Computed values

[LAK] h-TiAl2, in the MoAl2 lattice: density of states N(E) averaged over approximately EF ± 0.2 eV = 0.464 states/eV per atom
[SevenNet-l3i5 (machine-learned potential)] tetrataenite (NiFe), (100)-plane biaxial strain: +3%, cell clamped out of plane: frequency of the lowest Γ-point optical mode (negative values denote imaginary frequencies) = 139.9 cm-1
[r2SCAN] cubic Sc6Lu2CN (space group Fm-3m): calculated band gap = 0.00 eV
[PBE] LuScTaNbO8 (space group P2): calculated smallest valence-to-conduction band gap at the same k-point = 3.726 eV
[LAK] tetragonal SrCaHf2O6 (space group P4/mmm), at p = 6 GPa: calculated smallest valence-to-conduction band gap at the same k-point = 4.635 eV
[MACE-MPA-0 (machine-learned potential)] tetragonal BaSrPb2O6 (space group P4/mmm): bulk modulus = 106 GPa
[PBEsol] thallium thiogallate, freestanding sheet: frequency of the lowest Γ-point optical mode (negative values denote imaginary frequencies) = 47.67 cm-1
[LDA] tetragonal ReMoS6 (space group P4/mmm), at p = 4 GPa (remark: doubtful): density of states N(E) averaged over approximately EF ± 0.2 eV = 0.789 states/eV per atom